First-principles data

1. magnesium nickel phosphide MgNiP (No. 129), (100) surface, 9.4 Å thick layer: r²SCAN+rVV10 surface energy 1.36 J/m²
2. Tl3AsSe3 (R3m): DFT-PBEsol energy of formation -0.26 eV per atom
3. Cr4GeC2P (No. 187): DFT-PBEsol density of states within about 0.4 eV of the Fermi level 0.920 states/eV per atom, spin polarisation near the Fermi level 8.97 %, largest spin moment on one atom 0.582 μB
4. intermetallic CaScPt2Al (No. 119), (100) surface, 6.2 Å thick layer: rev-vdW-DF2 work function 3.64 eV
5. Y2Ni2Se (R-3m), (11-20) surface, 7.8 Å film: r²SCAN+rVV10 density of states within about 0.2 eV of the Fermi level 0.599 states/eV per atom, largest spin moment on one atom 0.118 μB
6. intermetallic PtAu4Ag4 (No. 139), (001) surface, 6.2 Å thick layer: DFT-PBEsol (remark: doubtful: the k-mesh, or the interpolation on it, may be too coarse) density of states within about 0.2 eV of the Fermi level 0.313 states/eV per atom
7. Pd6Cu2Ge (C2/m): optB86b-vdW (remark: doubtful: it includes the strain energy of another functional's geometry) energy of formation -0.23 eV per atom
8. chalcopyrite ZnSiP2 (No. 122), substitutional Pb impurity at the Zn site (PbZn), 1/8 substitution: TASK (remark: doubtful) net spin moment of the cell 0.039 μB
9. intermetallic Mg3La2Zn3 (No. 160), (11-20) surface, 5.0 Å thick layer: SG4 (remark: doubtful: it includes the strain energy of another functional's geometry) surface energy 1.03 J/m²
10. Ca2AuO2Br (R-3m), (11-20) surface, 7.5 Å film: DFT-HSE06 ionization potential 5.18 eV
11. Ba3Sr2CaO6 (C2): DFT-PBEsol (remark: doubtful) mean electron mass 0.53 electron masses
12. intermetallic Pd4CuIn (No. 12), (100) surface, 12.5 Å thick layer: DFT (LDA) calculated band gap 0.00 eV
13. HfNbS2Te2 (No. 10), 2D form, 1 layer thick: DFT-PBEsol (remark: doubtful: it includes the strain energy of another functional's geometry) energy of formation -0.94 eV per atom
14. scandium indium gallium nitride Sc4InGa3N8 (No. 156), neutral missing N atom (VN) (site 8 of 8), 48 atoms per supercell, pure elements as reference: rVV10 (remark: doubtful: it includes the strain energy of another functional's geometry) defect formation energy 3.14 eV
15. Te2Se, neutral Se antisite on the Te site (SeTe) (3-fold site) in a sheet, 48-site supercell: HISS (remark: doubtful) ionization potential 6.17 eV
16. Ag2GeSbS4 (Pmn21), (010) surface, 12.0 Å film: PET-OMAD-S (machine-learned potential) surface energy 0.18 J/m²
17. zirconium palladium antimonide ZrPd2Sb (No. 194): DFT-r2SCAN density of states within about 0.2 eV of the Fermi level 0.573 states/eV per atom
18. Rb2NaMnF6, (100) film, about 12 Å thick, with H for the outermost F: DFT-PBEsol net moment 0.40 μB per atom
19. HfTaSnSe6 (Cm): HSE06+D3(BJ) density of states within about 0.2 eV of the Fermi level 0.194 states/eV per atom
20. FeAl3 (P42/mnm), (001) surface, 6.3 Å film: PBEsol+DMFT largest lasting moment of a d shell in the paramagnet 0.347 μB, largest instantaneous moment of a d shell 1.668 μB
21. barium silver bismuth sulfide BaAgBiS3 (No. 11): r²SCAN+D3(BJ)-ATM energy of formation -1.11 eV per atom
22. Nb2Ru2CN (Imma): GAM volume 12.1 Å³ per atom
23. Ta6Nb (R-3): DFT-PBEsol elastic constant C33 299.1 GPa, elastic constant C44 63.35 GPa, Poisson's ratio (Hill average) 0.355, longitudinal speed of sound in a polycrystal 4.288 km/s, transverse speed of sound in a polycrystal 2.033 km/s, elastic Debye temperature 261.5 K
24. intermetallic Ti3Ru2Pt (No. 123): PET-OMat-S (machine-learned potential) lowest optical phonon at the zone centre (negative if imaginary) 80.22 cm⁻¹
25. lanthanum copper oxide LaCu7O12 (No. 204), substitutional Zn impurity at the Cu site (ZnCu) (6-fold site), 1/14 substitution: DFT-r2SCAN substitution energy -1.29 eV
26. alpha-NiMoO4 (No. 12), substitutional Cr impurity at the Ni site (CrNi) (site 2 of 2), 1/4 substitution: DFT (LDA) calculated widest gap near the Fermi level 0.553 eV, calculated gap between filled and empty levels 0.000 eV [measured: undoped NiMoO4 (C2/m): band gap 2.0 eV]
27. intermetallic Pd5Sn7 (No. 107), substitutional In impurity at the Sn site (InSn) (site 2 of 3), 1/21 substitution: DFT-PBEsol substitution energy -0.13 eV
28. RuCoNi2 (R-3m), (11-20) surface, 7.6 Å film: PBEsol+SOC net moment 0.71 μB per atom
29. intermetallic Ti2Pd3 (No. 63), (010) surface, 7.0 Å thick layer: PET-OMat-S (machine-learned potential) surface energy 1.46 J/m²
30. intermetallic La4YCu5 (No. 123): PET-OMat-S (machine-learned potential) bulk modulus 56 GPa
31. InAlSb2 (R3m), (11-20) surface, 9.0 Å film: HSE06@PBE ionization potential 5.01 eV
32. francium sodium hydride FrNaH2 (No. 129): MS-PBEl (remark: doubtful: it includes the strain energy of another functional's geometry) energy of formation -0.17 eV per atom